Simulation summary

ωB97X-D3(BJ) run on gaseous 4-MeC6H4NH2, name: 4-methylaniline finished: Hirshfeld charge on the NH2 group = 0.04 e, least positive Hirshfeld charge on one C atom that bears no H = -0.03 e, most positive Hirshfeld charge on one C atom that bears no H = 0.03 e, least positive Hirshfeld charge on one CH group = -0.03 e, most positive Hirshfeld charge on one CH group = 0.00 e, Hirshfeld charge on the CH3 group = 0.03 e
ωB97X-D3(BJ) run on gaseous 4-CF3C6H4NH2, name: 4-(trifluoromethyl)aniline finished: Hirshfeld charge on the NH2 group = 0.07 e, least positive Hirshfeld charge on one C atom that bears no H = -0.07 e, most positive Hirshfeld charge on one C atom that bears no H = 0.23 e, least positive Hirshfeld charge on one CH group = -0.01 e, most positive Hirshfeld charge on one CH group = 0.02 e, Hirshfeld charge on each F atom = -0.09 e